1. Ta4ReTe10 (space group Cm), -2% biaxial strain in the (001) plane: r2SCAN mean density of states in a window of roughly ±0.4 eV centred on E_F 0.463 states/eV per atom
2. AlCuIrNb (space group P-43m): PBEsol mean density of states in a window of roughly ±0.4 eV centred on E_F 0.527 states/eV per atom, energy relative to the ordered F-43m structure 97.50 meV/atom
3. InPd6Cr (space group P4/mmm): GAM mean density of states in a window of roughly ±0.4 eV centred on E_F 0.892 states/eV per atom, largest local magnetic moment (spin contribution) 3.288 μB
4. Y3P2Bi (space group P-3m1), at 2 GPa: PBEsol mean density of states in a window of roughly ±0.4 eV centred on E_F 0.291 states/eV per atom
5. Ca3Fe2CuO8 (space group Pmmm): r2SCAN mean density of states in a window of roughly ±0.4 eV centred on E_F 0.184 states/eV per atom, spin polarization around the Fermi energy -17.25 %, largest local magnetic moment (spin contribution) 3.294 μB
6. NiNb7 (space group R-3m): HSEsol mean density of states in a window of roughly ±0.4 eV centred on E_F 0.769 states/eV per atom
7. Zn3Zr2Hf (space group I4/mmm), I4/mmm atomic arrangement with 67% mixed pairs: r2SCAN mean density of states in a window of roughly ±0.4 eV centred on E_F 0.407 states/eV per atom, energy relative to the ordered P4/mmm structure 1.349 meV/atom
8. AlZnSr6 (space group Pmmm): vdW-DF-cx mean density of states in a window of roughly ±0.4 eV centred on E_F 0.908 states/eV per atom
9. C8H6N2O2Te4 (space group P-1), +1% biaxial strain parallel to (010): rVV10 mean density of states in a window of roughly ±0.4 eV centred on E_F 0.108 states/eV per atom, energy difference ΔE with respect to the unstrained lattice 0.231 meV/atom, avg. in-plane stress (+ = tension) 0.278 GPa
10. WTa2N3 (space group P3), (0001) plane strained biaxially by -4.5%, remaining dimensions unchanged: vdW-DF-cx mean density of states in a window of roughly ±0.4 eV centred on E_F 0.374 states/eV per atom
11. Ag8In3Sn (space group R3m), +1% uniaxial strain along [0001]: HSE06 mean density of states in a window of roughly ±0.4 eV centred on E_F 0.305 states/eV per atom, energy difference ΔE with respect to the unstrained lattice 0.373 meV/atom, stress along the uniaxial loading direction (positive for tension) 0.707 GPa
12. SnFeLaN (space group P4/nmm), opposite spins on successive (110) layers: PBEsol mean density of states in a window of roughly ±0.4 eV centred on E_F 0.686 states/eV per atom, largest local magnetic moment (spin contribution) 1.938 μB, relative energy vs. the run started from ferromagnetic order 193.2 meV per Fe atom
13. Fe6NiIrAl8 (space group I4/mmm): BEEF-vdW mean density of states in a window of roughly ±0.4 eV centred on E_F 0.845 states/eV per atom, spin polarization around the Fermi energy -49.74 %, largest local magnetic moment (spin contribution) 0.808 μB
14. Ta3TiSi2C6 (space group P3m1): BEEF-vdW mean density of states in a window of roughly ±0.4 eV centred on E_F 0.263 states/eV per atom
15. Ru2NiCuAl2 (space group P4mm): rev-vdW-DF2 mean density of states in a window of roughly ±0.4 eV centred on E_F 0.858 states/eV per atom
16. Al2TaTi3C2 (space group P-3m1): PBEsol mean density of states in a window of roughly ±0.4 eV centred on E_F 0.350 states/eV per atom
17. TaHfSe3Te (space group Pm): MS-B86bl mean density of states in a window of roughly ±0.4 eV centred on E_F 0.425 states/eV per atom
18. Pt2S2SeTe (space group P21/m): LDA mean density of states in a window of roughly ±0.4 eV centred on E_F 0.234 states/eV per atom
19. Au8Fe2Nb (space group C2/m), cell parameters taken from NbFe2Pd8: HSE06 mean density of states in a window of roughly ±0.4 eV centred on E_F 0.303 states/eV per atom, spin polarization around the Fermi energy -17.27 %, largest local magnetic moment (spin contribution) 3.305 μB
20. GaZr4B (space group P4/mcc): rSCAN mean density of states in a window of roughly ±0.4 eV centred on E_F 1.005 states/eV per atom
21. ThCr2Si2-type Co2LaSi2: LDA mean density of states in a window of roughly ±0.4 eV centred on E_F 0.788 states/eV per atom
22. CrPt2Cu (space group P4/mmm): PBEsol+SOC mean density of states in a window of roughly ±0.4 eV centred on E_F 0.627 states/eV per atom, largest local magnetic moment (spin contribution) 2.274 μB, largest absolute orbital contribution to an atom's magnetic moment 0.023 μB
23. SbAs (space group Imm2): TM (remark: doubtful) mean density of states in a window of roughly ±0.4 eV centred on E_F 0.140 states/eV per atom
24. CmPd3 (space group Pm-3m), uniaxial [110] strain of +3%, laterally clamped: HSE06 mean density of states in a window of roughly ±0.4 eV centred on E_F 0.232 states/eV per atom, largest local magnetic moment (spin contribution) 6.809 μB
25. Mn8CaBaAs4 (space group P2/m): PBEsol (remark: doubtful: the cells may be in different spin or electronic states, so their differences needn't come from the stated change) mean density of states in a window of roughly ±0.4 eV centred on E_F 0.778 states/eV per atom, spin polarization around the Fermi energy 20.25 %, largest local magnetic moment (spin contribution) 2.282 μB
26. W8NbTa2 (space group C2/m), at 6 gigapascals: optPBE-vdW mean density of states in a window of roughly ±0.4 eV centred on E_F 0.433 states/eV per atom
27. InNiZrLi (space group P4_222): PBEsol mean density of states in a window of roughly ±0.4 eV centred on E_F 0.662 states/eV per atom, Voigt–Reuss–Hill shear modulus 40.05 GPa, VRH-averaged elastic modulus E 104.8 GPa, frequency of the highest optical mode at Γ in the computed cell 414.3 cm-1, energy relative to the ordered F-43m structure 243.4 meV/atom, Voigt-Reuss-Hill Poisson ratio ν_VRH 0.309
28. SnFe3Se2 (space group P6_3/mmc), cell parameters taken from Fe3SnTe2: rVV10 mean density of states in a window of roughly ±0.4 eV centred on E_F 0.851 states/eV per atom, spin polarization around the Fermi energy -27.77 %, largest local magnetic moment (spin contribution) 2.732 μB, magnetocrystalline anisotropy per atom (positive favours an easy axis over an easy plane) -0.068 meV/atom, K_u -0.500 MJ/m³, element-resolved orbital moment for the most magnetic element 0.074 μB
29. CdZnCu2Mg4Ba2 (space group P4mm): HSEsol (remark: doubtful) mean density of states in a window of roughly ±0.4 eV centred on E_F 0.508 states/eV per atom
30. Ni3PtFe2Mn2 (space group C2/m): WC mean density of states in a window of roughly ±0.4 eV centred on E_F 0.917 states/eV per atom, largest local magnetic moment (spin contribution) 2.938 μB
31. CuLa4O7 (space group C2/m): vdW-DF3-opt2 mean density of states in a window of roughly ±0.4 eV centred on E_F 0.063 states/eV per atom
32. W2VSnS8 (space group P3m1): r2SCAN+rVV10 mean density of states in a window of roughly ±0.4 eV centred on E_F 0.355 states/eV per atom, spin polarization around the Fermi energy 39.74 %, largest local magnetic moment (spin contribution) 1.285 μB